Computed values

Crystal  Theory  Remark  Bond dissociation energy at 0 K [eV]
gas-phase dissociation LaCl2(NHtBu) → LaCl2 + NHtBu  B2GP-PLYP-D3(BJ)//ωB97X-D3(BJ)  not checked against measurements  4.02